Simulation summary

r2SCAN+rVV10 predicts that Al2BiP (I-42d) has a shear modulus G of 37 GPa and a Young's modulus of 94 GPa.

DFT (r2SCAN) gives HfTiO4 (hafnium titanate) (Pca2_1) a shear modulus G of 95 GPa and a Young's modulus of 244 GPa.

DFT (r2SCAN) predicts that Rb2RuAs2 (Ibam) has a shear modulus G of 8 GPa and a Young's modulus of 21 GPa.

r2SCAN+U predicts that KPb2MgZnV3O12 (Ibca) has a shear modulus G of 45 GPa and a Young's modulus of 118 GPa.

DFT (r2SCAN) gives cubic SrCuO3 a shear modulus G of 75 GPa and a Young's modulus of 192 GPa.

DFT (r2SCAN) gives LiZnGaSi3AsSe (R-3m) a shear modulus G of 45 GPa and a Young's modulus of 111 GPa.

DFT (r2SCAN) gives Dy2O3 (P-3m1) a shear modulus G of 55 GPa and a Young's modulus of 147 GPa. As measured, Dy2O3 (Ia-3) has a shear modulus of 65 GPa (ceramic, 298 K, extrapolated to zero porosity) and a Young's modulus of 168 GPa (ceramic, 298 K, extrapolated to zero porosity).

r2SCAN+rVV10 gives CsLaIn4I8 (I-4) a shear modulus G of 6 GPa and a Young's modulus of 16 GPa.

DFT (r2SCAN) gives VO (vanadium monoxide) (Cmcm) a shear modulus G of 106 GPa and a Young's modulus of 269 GPa.

DFT (r2SCAN) predicts that ScZr4C4O (I4/mmm) has a shear modulus G of 169 GPa and a Young's modulus of 404 GPa.

DFT (r2SCAN) predicts that Ba2BiAlTe2Se3 (Pnma) has a shear modulus G of 15 GPa and a Young's modulus of 37 GPa.

DFT (r2SCAN) gives NaBaN (P2_13) a shear modulus G of 17 GPa and a Young's modulus of 46 GPa.

DFT (r2SCAN) predicts that ScMnCo4Al2 (R-3m) has a shear modulus G of 104 GPa and a Young's modulus of 259 GPa.

DFT (r2SCAN) gives UW4C4 (I4/m) a shear modulus G of 117 GPa and a Young's modulus of 300 GPa.

DFT (r2SCAN) predicts that HfNb (Imma) has a shear modulus G of 41 GPa and a Young's modulus of 111 GPa.

r2SCAN+rVV10 predicts that SnGeS2 (P21) has a shear modulus G of 8 GPa and a Young's modulus of 22 GPa.